PBEsol predicts that Pb8S7Se (Cmmm) has a theoretical electronic gap between occupied and empty levels of 0.147 eV.
HSE06 predicts that the (101̄0) HfMnSb₂ surface (P3̄m1, No. 164) (13.7 Å thick film) has a DOS within ~0.2 eV of EF of 0.304 states/eV per atom, a degree of spin polarisation around EF of 15.49 % and a maximum local spin moment of 4.282 Bohr magnetons.
r2SCAN+D4 predicts that the (001) Ca₃N₂ surface (C2/m, No. 12) (15.1 Å thick film) has a workfunction of 2.53 eV.
optB88-vdW gives Sb at the S position (Sb_S) (site 6 of 6) in HfS₆TiZr (P3m1, No. 156) (1-in-24 replacement) (remark: doubtful: the moment doesn't fit the electron count, so bands are partly filled on this k-mesh) a total spin moment per cell of 0.554 Bohr magnetons and a maximum local spin moment of 0.193 Bohr magnetons.